{"formula": "monoclinic S2SeZr", "sg": "No. 11", "xc": "r²SCAN+rVV10 and r²SCAN", "⟨ħω_LO⟩ [meV]": 32}
{"formula": "orthorhombic Nd4O4Se3", "sg": "No. 38", "case": "electrons", "xc": "r²SCAN + spin-orbit coupling", "maximum PF/τ at 300 K with a Seebeck coefficient of at least 100 μV/K in magnitude [×10¹⁰ W/(m K² s)]": 17}
{"formula": "orthorhombic Cd2S3Zn", "sg": "No. 44", "case": "holes", "xc": "HSE06 + spin-orbit coupling", "Seebeck coefficient α for a doping density of 1e+18/cm³ at 300 K [μV/K]": 526, "Seebeck coefficient α for a doping density of 1e+19/cm³ at 300 K [μV/K]": 334, "Seebeck coefficient α for a doping density of 1e+20/cm³ at 300 K [μV/K]": 176, "Seebeck coefficient α for a doping density of 1e+21/cm³ at 300 K [μV/K]": 68}
{"formula": "monoclinic NdS6Yb3", "sg": "No. 11", "case": "temperature: 600 K", "xc": "r²SCAN+rVV10", "v_median of heat carriers along the axis of largest κ [km s⁻¹]": 1.4, "median phonon lifetime (heat-carrying modes, κ_max direction) [ps]": 5.7}
{"formula": "orthorhombic AgLa4Pd3", "sg": "No. 25", "xc": "r2SCAN", "plasma energy ħω_p [eV]": 4.2, "Fermi-surface rms of the electron group velocity [×10⁶ m/s]": 0.47, "density of states at the Fermi level for both spins [per eV per atom]": 0.81, "electron-phonon coupling strength": 0.55, "λtr": 0.54, "phonon energy at 50% of the integrated transport EPC strength λtr [meV]": 8.0}
{"formula": "Ba6SnNb4O18", "sg": "R-3m", "case": "at 600 K", "xc": "r2SCAN", "phononic part of the thermal conductivity [W m⁻¹ K⁻¹]": 1.8, "κ_lat without phonon-isotope scattering [W m⁻¹ K⁻¹]": 1.8, "lattice thermal conductivity at a grain size of 100 nm [W m⁻¹ K⁻¹]": 1.6, "thermal diffusivity α (lattice only) [mm²/s]": 0.67, "isochoric volumetric heat capacity [MJ/(m³ K)]": 2.71, "anharmonic phonon line width in % of frequency (heat-capacity-weighted average)": 5.3}
{"formula": "orthorhombic lutetium manganite", "xc": "r²SCAN+U", "averaged Lu self-IFC [N/m]": 219, "averaged Mn self-IFC [N/m]": 338, "averaged O self-IFC [N/m]": 186}
{"formula": "tetragonal AlInP2", "sg": "No. 115", "xc": "r2SCAN", "square root of the c-axis mean-square displacement (MSD) of In at 298 K [Å]": 0.093, "√⟨u_⊥c²⟩ of In at 298 K [Å]": 0.094, "square root of the c-axis mean-square displacement (MSD) of Al at 298 K [Å]": 0.089, "√⟨u_⊥c²⟩ of Al at 298 K [Å]": 0.089, "square root of the c-axis mean-square displacement (MSD) of P at 298 K [Å]": 0.087, "√⟨u_⊥c²⟩ of P at 298 K [Å]": 0.086}